Na6CdI8 (Fm-3m); LDA; theoretical band-gap energy 2.43 eV
tetragonal ordered Ge<sub>0.75</sub>Si<sub>0.25</sub> (P-4m2, no. 115), (100)-plane biaxial strain: -1%; PBEsol (remark: doubtful: the gap is so narrow that the bands may be crossed or inverted); theoretical minimum direct band gap 0.426 eV
YMn4Cu3O12 (Im-3); r²SCAN; net spin moment 0.80 μB/atom [experiment: saturation moment per atom = 0.47 μB]
tetragonal B<sub>2</sub>FePd (I-4m2, no. 119); r²SCAN; net spin moment 0.36 μB/atom
rhombohedral BiRbS<sub>2</sub> (R-3m, no. 166); MACE-MPA-0 (machine-learned potential); cell volume per atom 29.7 Å3/atom
zircon-type thulium vanadate, +2% uniaxial strain parallel to [110]; PBE; maximum site-projected spin moment 1.852 Bohr magnetons; strain energy E<sub>s</sub> 1.049 meV per atom; uniaxial stress (+ tensile, − compressive) 1.354 GPa
tetragonal ordered BaZr<sub>0.5</sub>Ti<sub>0.5</sub>O<sub>3</sub> (P4/mmm, no. 123); r²SCAN; lattice constant a 5.784 Å; unit-cell edge length c 4.127 Å; volumetric mass density 6.130 g/cc; average distance from each atom to its closest neighbor 2.187 Å
Ta3Nb3C4 (P3m1); PBE; heat of formation -0.63 eV atom⁻¹
Sr2HfTiO6 (Pmm2); SevenNet-l3i5+D3(BJ) (machine-learned potential) (remark: without LO-TO splitting); top zone-centre optical mode 767 cm⁻¹
KLaSn2O6 (P4/mmm), +3% biaxial strain in the (001) plane, other dimensions held; PBEsol; theoretical band-gap energy 0.84 eV
trigonal CO<sub>8</sub>Si<sub>3</sub> (P3m1, no. 156); LDA (remark: doubtful: it includes the strain energy of another functional's geometry); heat of formation -2.42 eV atom⁻¹
rhombohedral CdN<sub>2</sub>Ti (R-3m, no. 166); GW (G0W0 from PBE); theoretical minimum direct band gap 2.063 eV